| Formula | Symmetry | System | Method | Remark | Result | experiment |
|---|---|---|---|---|---|---|
| rhombohedral Bi2RuFeO6 | R3 | -1% (0001) biaxial strain | DFT-PBEsol | - | lattice parameter a 5.562 Å; c-axis lattice parameter 13.56 Å; crystallographic density D_x 9.203 g/cm3; mean nearest-neighbour (NN) spacing 2.061 Å; shortest bond length from Fe to its first coordination sphere 1.962 Å; maximum first-shell Fe–neighbour separation r_max 2.105 Å | - |
| tetragonal La2CdGeO6 | P4/mmm | - | DFT-PBEsol | - | lattice parameter a 4.040 Å; c-axis lattice parameter 7.956 Å; crystallographic density D_x 7.145 g/cm3; mean nearest-neighbour (NN) spacing 2.098 Å | - |
| PtPdSe4 | P21/c | -2% uniaxial strain along [001] | rev-vdW-DF2 | - | lattice parameter a 7.914 Å; b-axis length 5.789 Å; c-axis lattice parameter 5.802 Å; crystallographic density D_x 7.713 g/cm3; mean nearest-neighbour (NN) spacing 2.432 Å; shortest bond length from Pt to its first coordination sphere 2.440 Å | - |
| orthorhombic AuAg2In2 | Aea2 | - | DFT-r2SCAN | - | lattice parameter a 7.485 Å; b-axis length 5.825 Å; c-axis lattice parameter 9.797 Å; crystallographic density D_x 9.988 g/cm3; mean nearest-neighbour (NN) spacing 2.786 Å; shortest bond length from Ag to its first coordination sphere 2.781 Å | - |
| hexagonal BaSrMn2O6 | P-6m2 | - | DFT-PBE | not the ground state | lattice parameter a 5.629 Å; c-axis lattice parameter 4.906 Å; crystallographic density D_x 5.315 g/cm3; mean nearest-neighbour (NN) spacing 2.098 Å | - |
| SnMoS4 | - | two-dimensional crystal | DFT-PBE | - | lattice parameter a 3.345 Å; b-axis length 6.313 Å; mean nearest-neighbour (NN) spacing 2.459 Å; separation of the outermost nuclei along the surface normal 3.139 Å; shortest bond length from Mo to its first coordination sphere 2.407 Å; maximum first-shell Mo–neighbour separation r_max 2.439 Å | - |
| rhombohedral GaAlO3 | R3m | -1% (0001) biaxial strain | DFT-PBEsol | - | lattice parameter a 3.056 Å; c-axis lattice parameter 35.47 Å; crystallographic density D_x 5.025 g/cm3; mean nearest-neighbour (NN) spacing 1.893 Å; shortest bond length from O to its first coordination sphere 1.765 Å; maximum first-shell O–neighbour separation r_max 2.072 Å | - |
| Zn8S7Se | P3m1 | at 15 GPa | DFT-PBEsol | - | lattice parameter a 3.633 Å; c-axis lattice parameter 23.82 Å; crystallographic density D_x 5.040 g/cm3; mean nearest-neighbour (NN) spacing 2.220 Å; shortest bond length from Se to its first coordination sphere 2.295 Å; maximum first-shell Se–neighbour separation r_max 2.316 Å | - |
| tetragonal ScNbO4 (scandium niobate) | P-4m2 | pressurized to 12 GPa | DFT-PBEsol | - | lattice parameter a 3.432 Å; c-axis lattice parameter 5.009 Å; crystallographic density D_x 5.682 g/cm3; mean nearest-neighbour (NN) spacing 1.993 Å; shortest bond length from Nb to its first coordination sphere 1.963 Å; maximum first-shell Nb–neighbour separation r_max 1.963 Å | - |
| hexagonal YScO3 (yttrium scandate) | P63/mmc | -1.5% (0001) biaxial strain | DFT-PBE | - | lattice parameter a 3.528 Å; c-axis lattice parameter 12.56 Å; crystallographic density D_x 4.460 g/cm3; mean nearest-neighbour (NN) spacing 2.109 Å; shortest bond length from Y to its first coordination sphere 2.292 Å; maximum first-shell Y–neighbour separation r_max 2.292 Å | unstrained YScO3 (perovskite, Pnma): density = 4.931 g/cm³ (from unit-cell volume) |
| tetragonal MnCuAlSn | P4mm | +3.6% (001) biaxial strain | DFT-PBEsol | - | lattice parameter a 3.206 Å; c-axis lattice parameter 5.862 Å; crystallographic density D_x 7.282 g/cm3; mean nearest-neighbour (NN) spacing 2.645 Å; shortest bond length from Al to its first coordination sphere 2.607 Å; maximum first-shell Al–neighbour separation r_max 2.628 Å | - |
| CuGaO2 | Cmc21 | at 7.5 GPa | DFT-PBEsol | - | lattice parameter a 3.095 Å; b-axis length 5.853 Å; c-axis lattice parameter 9.522 Å; crystallographic density D_x 6.364 g/cm3; mean nearest-neighbour (NN) spacing 1.856 Å; shortest bond length from O to its first coordination sphere 1.818 Å | CuGaO2 (R-3m) at ambient pressure: density = 6.034 g/cm³ (X-ray) |
| tetragonal PbGa | I-4m2 | - | DFT-PBE | - | lattice parameter a 5.722 Å; c-axis lattice parameter 3.230 Å; crystallographic density D_x 8.698 g/cm3; mean nearest-neighbour (NN) spacing 2.973 Å; minimum distance from Pb to any other atom 2.973 Å | - |
| monoclinic ordered Hf0.5Ti0.5O2 | C2/m | uniaxially strained by +1.5% along [010] | DFT-PBEsol | - | lattice parameter a 10.67 Å; b-axis length 3.936 Å; c-axis lattice parameter 7.729 Å; crystallographic density D_x 6.377 g/cm3; mean nearest-neighbour (NN) spacing 1.963 Å; shortest bond length from Hf to its first coordination sphere 2.029 Å | unstrained Hf0.5Ti0.5O2 (Pbcn): density = 7.21 g/cm³ |
| Heusler TbAu2In | - | - | DFT-PBEsol | - | lattice parameter a 6.898 Å; crystallographic density D_x 13.51 g/cm3; mean nearest-neighbour (NN) spacing 2.987 Å | a = 6.913 Å (Heusler type, 298 K, cubic cell doubled relative to CsCl cell) |
| monoclinic In2GaAlSb4 | Pm | - | DFT-PBEsol | - | lattice parameter a 6.307 Å; b-axis length 4.476 Å; c-axis lattice parameter 8.963 Å; crystallographic density D_x 5.337 g/cm3; mean nearest-neighbour (NN) spacing 2.693 Å; angle between the a and c axes of the conventional cell 90.05 degrees | - |
| diamond-cubic germanium | Fd-3m | - | DFT-r2SCAN | - | lattice parameter a 5.677 Å; crystallographic density D_x 5.274 g/cm3; mean nearest-neighbour (NN) spacing 2.458 Å | a = 5.658 Å (diamond, table headed low temperature), density = 5.32 g/cm³ (diamond, 298 K) |
| Co4B3 | C2/c | +3% uniaxial strain along [010] | DFT-PBEsol | - | lattice parameter a 6.185 Å; b-axis length 4.990 Å; c-axis lattice parameter 7.454 Å; crystallographic density D_x 7.850 g/cm3; mean nearest-neighbour (NN) spacing 1.949 Å; shortest bond length from B to its first coordination sphere 1.871 Å | - |
| Hf2TiN3 | C2/m | - | DFT-PBEsol | - | lattice parameter a 13.61 Å; b-axis length 3.128 Å; c-axis lattice parameter 6.227 Å; crystallographic density D_x 11.51 g/cm3; mean nearest-neighbour (NN) spacing 2.167 Å; angle between the a and c axes of the conventional cell 103.4 degrees | - |
| rhombohedral ordered Ge0.7Si0.3 | R3m | uniaxially strained by +4.5% along [0001] | DFT-PBE | - | lattice parameter a 3.990 Å; c-axis lattice parameter 51.30 Å; crystallographic density D_x 4.175 g/cm3; mean nearest-neighbour (NN) spacing 2.463 Å; shortest bond length from Ge to its first coordination sphere 2.458 Å; maximum first-shell Ge–neighbour separation r_max 2.577 Å | - |
| HfSn3Se8 | I-42m | +1.5% biaxial strain in the (001) plane | DFT-PBEsol | - | lattice parameter a 6.490 Å; c-axis lattice parameter 14.43 Å; crystallographic density D_x 6.374 g/cm3; mean nearest-neighbour (NN) spacing 2.661 Å; shortest bond length from Se to its first coordination sphere 2.613 Å; maximum first-shell Se–neighbour separation r_max 3.133 Å | - |
| tetragonal TiIrCo2 | P4/mmm | - | DFT-r2SCAN | - | lattice parameter a 3.662 Å; c-axis lattice parameter 3.664 Å; crystallographic density D_x 12.10 g/cm3; mean nearest-neighbour (NN) spacing 2.589 Å; shortest bond length from Co to its first coordination sphere 2.589 Å; maximum first-shell Co–neighbour separation r_max 2.590 Å | - |
| trigonal LuF3 (lutetium fluoride) | P-3m1 | uniaxially strained by -3.6% along [0001] | DFT-PBE | doubtful | lattice parameter a 3.887 Å; c-axis lattice parameter 4.099 Å; mean nearest-neighbour (NN) spacing 2.169 Å; shortest bond length from Lu to its first coordination sphere 2.049 Å; maximum first-shell Lu–neighbour separation r_max 2.288 Å | - |
| monoclinic Si2GeN4 | P21/m | uniaxially strained by +2% along [100] | DFT (LDA) | - | lattice parameter a 7.855 Å; b-axis length 2.944 Å; c-axis lattice parameter 7.721 Å; crystallographic density D_x 3.986 g/cm3; mean nearest-neighbour (NN) spacing 1.743 Å; shortest bond length from Ge to its first coordination sphere 1.805 Å | - |